At the DFT (PBEsol) level, a (111) film of Fe3Ge (about 8 Å thick, with Ni for the outermost Fe) shows a mean distance to the closest neighbouring atom of 2.482 Å, an out-of-plane distance between the outermost atoms of 6.401 Å and a distance from a substituted site to the nearest host atom in the film of 2.470 Å.

At the DFT (PBE) level, the ordered CdS₀.₆Te₀.₄ (100) surface (I-4m2, tetragonal) (6.6-Å-thick slab) shows a mean distance to the closest neighbouring atom of 2.614 Å, an extent of the slab's atomic coordinates along the surface normal of 5.123 Å and a shortest nearest-neighbor distance of 2.520 Å.

According to DFT (PBEsol), the Hg₂La (11-20) surface (P6/mmm, hexagonal) (12.5-Å-thick slab) has a mean distance to the closest neighbouring atom of 3.044 Å, an extent of the slab's atomic coordinates along the surface normal of 10.43 Å and a shortest nearest-neighbor distance of 2.849 Å.

At the r2SCAN meta-GGA level, the Hg₂MgTe₃ (100) surface (I-4m2, tetragonal) (6.9-Å-thick slab) shows a mean distance to the closest neighbouring atom of 2.781 Å, an extent of the slab's atomic coordinates along the surface normal of 5.115 Å and a shortest nearest-neighbor distance of 2.735 Å.

At the PBE+D3(BJ) level, a 2D form of ordered W₀.₅Mo₀.₅S₂ (Cm, monoclinic) (2 monolayers) shows a mean distance to the closest neighbouring atom of 2.403 Å, an out-of-plane distance between the outermost atoms of 9.197 Å and a mean interlayer distance of 6.045 Å.

According to r2SCAN meta-GGA, a 2D form of Sn₂GeTe₄Se₂ has a mean distance to the closest neighbouring atom of 2.766 Å, an out-of-plane distance between the outermost atoms of 3.587 Å, a cell length a of 3.860 Å, a b of 20.86 Å, a mean Se–neighbor distance (3 nearest neighbors) of 2.690 Å and a mean Te–neighbor distance (3 nearest neighbors) of 2.899 Å.

According to DFT (PBEsol), the Si₂GeN₄ (010) surface (P2₁/m, monoclinic) (7.4-Å-thick slab) has a mean distance to the closest neighbouring atom of 1.708 Å, an extent of the slab's atomic coordinates along the surface normal of 6.520 Å and a shortest nearest-neighbor distance of 1.610 Å.

According to DFT (PBE), the TiRuO₄ (010) surface (Cmmm, orthorhombic) (6.7-Å-thick slab) has a mean distance to the closest neighbouring atom of 1.889 Å, an extent of the slab's atomic coordinates along the surface normal of 6.062 Å and a shortest nearest-neighbor distance of 1.824 Å.

At the DFT (PBE) level, the nickel monoaluminide (001) surface (P2₁3, cubic) (4.6-Å-thick slab) shows a mean distance to the closest neighbouring atom of 2.375 Å, an extent of the slab's atomic coordinates along the surface normal of 3.012 Å and a shortest nearest-neighbor distance of 2.351 Å.

According to DFT (PBEsol), the tetragonal tungsten disilicide (001) surface (3.9-Å-thick slab) has a mean distance to the closest neighbouring atom of 2.521 Å, an extent of the slab's atomic coordinates along the surface normal of 2.489 Å and a shortest nearest-neighbor distance of 2.488 Å.

At the PBE+D3(BJ) level, a sheet of ZrSnTe4 (P2/m) (2 layers) shows a mean distance to the closest neighbouring atom of 2.895 Å, an out-of-plane distance between the outermost atoms of 10.22 Å and a mean interlayer distance of 6.606 Å.

At the DFT (PBE) level, the (11-20) surface of MgSnN2 (P3m1) (8.6 Å film) shows a mean distance to the closest neighbouring atom of 2.034 Å, an extent of the slab's atomic coordinates along the surface normal of 6.987 Å and a shortest nearest-neighbor distance of 1.959 Å.

At the DFT (PBEsol) level, the ordered Bi₂S₁.₅Te₁.₅ (010) surface (Cm, monoclinic) (4.2-Å-thick slab) shows a mean distance to the closest neighbouring atom of 2.658 Å, an extent of the slab's atomic coordinates along the surface normal of 4.448 Å and a shortest nearest-neighbor distance of 2.503 Å.

According to DFT (PBE), the molybdenum (001) surface (Im-3m, cubic) (4.7-Å-thick slab) has a mean distance to the closest neighbouring atom of 2.672 Å, an extent of the slab's atomic coordinates along the surface normal of 2.926 Å and a shortest nearest-neighbor distance of 2.672 Å.

According to DFT (PBEsol), the GaInNSb (11-20) surface (R3m, rhombohedral) (5.8-Å-thick slab) has a mean distance to the closest neighbouring atom of 2.134 Å, an extent of the slab's atomic coordinates along the surface normal of 4.884 Å and a shortest nearest-neighbor distance of 1.852 Å.

According to DFT (PBEsol), the hafnium nitride (11-20) surface (P6₃mc, hexagonal) (6.9-Å-thick slab) has a mean distance to the closest neighbouring atom of 2.038 Å, an extent of the slab's atomic coordinates along the surface normal of 5.132 Å and a shortest nearest-neighbor distance of 2.013 Å.